First-principles data

Compound & Symmetry & System & Functional & Remark & Result \\
\hline
Ni3 W1 Zn2 (101) surface & P4/mmm & 10.3 Å thick film & MS0 & - & work function 4.4 eV \\
NbMoCo4 & R-3m & neutral Co vacancy (site 1 of 3), 36-atom cell, from the pure elements & r²SCAN & doubtful & defect formation energy 1.9 eV \\